Formula; Symmetry; System; Theory; Remark; Formation energy [eV per atom]; measured
L12 Al3Li; -; -; PET-OMat-S (machine-learned potential); -; -0.09; -
PdPtGeSi; Pmn21; -; PET-OMat-S (machine-learned potential); -; -0.53; -
Ge2N2O; #44; -; PBE+D3(BJ); doubtful: it includes the strain energy of another functional's geometry; -0.50; -
lithium magnesium manganese oxide (LiMg2Mn3O8); #160; -; GGA-PBEsol; -; -2.17; -
Be3B2O6; #136; -; GGA-PBEsol; -; -2.45; Be3B2O6 (phase not stated): formation enthalpy = -3134 kJ/mol, or -2.953 eV/atom (298 K)
NaCl-type SnSe; -; -; GGA-PBEsol; doubtful: it includes the strain energy of another functional's geometry; -0.45; SnSe (Pnma): formation enthalpy = -21.7 kcal/mol (298 K, hot-zone calorimetry)
intermetallic RhPtNiAl3; #38; -; GGA-PBEsol; -; -0.88; -
LiNbO3-type TaLiO3; -; -; GGA-PBE; doubtful: it includes the strain energy of another functional's geometry; -2.80; formation enthalpy = -1419.2 kJ/mol (hexagonal, 298 K)
ordered Hf0.2Ti0.8N; #71; -; SevenNet-0 (machine-learned potential); -; -1.79; -
LiBiO3; R-3c; -; SevenNet-l3i5+D3(BJ) (machine-learned potential); -; -1.27; -
intermetallic Al2CoCu; #123; -; GGA-PBEsol; -; -0.42; -
ordered Al0.75In0.25Sb; #215; -; PET-OMat-S (machine-learned potential); -; -0.13; -
NiCoAsP; #25; -; LDA; -; -0.40; -
2H-WTe2; -; 2D slab, 1 layer; r2SCAN+rVV10; doubtful: it includes the strain energy of another functional's geometry; 0.00; -
magnesium hafnium titanium oxide (MgHfTiO5); #38; -; MACE-MPA-0 (machine-learned potential); -; -3.31; -
cobalt nickel silicide (CoNiSi2); #26; -; r²SCAN; doubtful: it includes the strain energy of another functional's geometry; -0.46; -